First-principles data

With DFT-PBEsol, we obtain for Cr₇Ge (space group Pm3̄) an average volume per atom of 11.5 Å3/atom. With DFT-PBEsol, we obtain for double perovskite strontium aluminum tantalate (+2% axial strain along [110] at fixed cross-section) a median photon energy of the optical transitions of 8.741 eV, an E_strain of 4.550 meV per atom and a uniaxial stress (tension positive) of 6.371 GPa. Calculations on zinc tetracyanoborate (space group P3̄m1) with MVS yield a calculated Eg of 6.02 eV. Calculations on AsP₁₂Sb₃ (space group R3m) with r²SCAN+rVV10 yield a DOS near EF (about ±0.4 eV) of 0.185 states/eV per atom. Calculations on K₂NbO₆Ta (space group R3m) with DFT-HSE06 yield a calculated Eg of 3.72 eV. In experiments on KTa0.5Nb0.5O3 (alloy), the band gap is 3.6 eV. Calculations on Ti3W3Al2C4 (space group P3m1) (-0.8% uniaxial strain along [0001]) with DFT-r2SCAN yield an average volume per atom of 12.2 Å3/atom. With GLLB-SC, we obtain for AlBN₂ (space group P4̄m2) ((110)-plane biaxial strain: +1.5%) a calculated min. direct gap of 5.220 eV. With r²SCAN+SOC, we obtain for Ca₂O₄V (space group Pbam) ((010)-layered antiferromagnetic order) a magnetic moment of 0.00 μ_B/atom.